{"formula": "La4AsP2S", "sg": "No. 74", "xc": "r²SCAN+rVV10", "average volume per atom [Å3/atom]": 28}
{"formula": "CoSO4 (cobaltous sulfate)", "sg": "No. 216", "xc": "r²SCAN+U", "CBM effective mass [mₑ]": 4.80}